When a freestanding sheet of VS2 is calculated with GGA-PBEsol, the magnetic moment per atom is 0.23 μ_B/atom.
We ran PET-OMAD-S (machine-learned potential) on PbCdSeS (space group R3m) and found that its bulk modulus is 63 GPa.
When Ru2ZnSn (space group P4/mmm) is calculated with PET-OMat-S (machine-learned potential), the Hill shear modulus is 74.02 GPa, the E_Hill is 194.4 GPa, the elastic constant C11 is 250.4 GPa, the elastic constant C12 is 135.7 GPa, the elastic constant C13 is 129.8 GPa and the elastic constant C33 is 267.2 GPa.
We ran GGA-PBE on BaAuBi (space group P6_3/mmc) and found that its bulk modulus is 39 GPa.
When DyLuPt2Bi2 (space group P-4m2) (SL with (m, n) = (1, 1)) is calculated with GGA-PBE, the E_f is -0.98 eV atom⁻¹.
We ran GGA-PBE on GaAlSbAs (space group Pc) (SL with (m, n) = (2, 2)) and found that its volume is 26.7 Å³/atom.
When BiOCl (space group P4/nmm) is calculated with GGA-PBE (remark: doubtful: it includes the strain energy of another functional's geometry), the E_f is -1.21 eV atom⁻¹. Experimentally, it has a formation enthalpy of -369 kJ/mol, or -1.27 eV/atom (tetragonal).
We ran PBE+D3(BJ) on a freestanding sheet of Y2Te2Se (bilayer, one layer rotated by 180°, Te directly above Y) and found that its binding energy per unit area between the two layers is 0.365 J/m^2.
We ran MACE-MPA-0 (machine-learned potential) on SbAlNAs (space group P3m1) and found that its Hill shear modulus is 18.01 GPa, its E_Hill is 49.77 GPa, its elastic constant C11 is 115.9 GPa, its elastic constant C12 is 81.20 GPa, its elastic constant C13 is 35.24 GPa and its elastic constant C33 is 108.9 GPa.
When a sheet of MoSSe is calculated with r2SCAN meta-GGA, the calculated energy band gap is 1.77 eV.
We ran WC on NiPdGeSi (space group Pm) (SL with (m, n) = (2, 2)) and found that its DOS near E_F (about ±0.4 eV) is 0.298 states/eV per atom.
When Ga3AlP2Sb2 (space group Cm) is calculated with PET-OMat-S (machine-learned potential), the E_f is -0.24 eV atom⁻¹.